Calculated properties

With DD-r2SCANH, we obtain for BiLaO$_{2}$Se in P2$_{1}$/m (uniaxially strained by -3% along [001]) a computed band gap of 3.51 eV.
With PBEsol, we obtain for Au$_{4}$MnHf in C2/m (+3% [010]/[100] shear strain) a computed band gap of 0.00 eV.
Calculations on Zn$_{5}$CdS$_{4}$Te$_{2}$ in Cm with DD-r2SCANH+SOC yield a computed band gap of 1.94 eV.
Calculations on orthorhombic IrV (uniaxially strained by -0.5% along [100]) with HSEsol yield a computed band gap of 0.00 eV.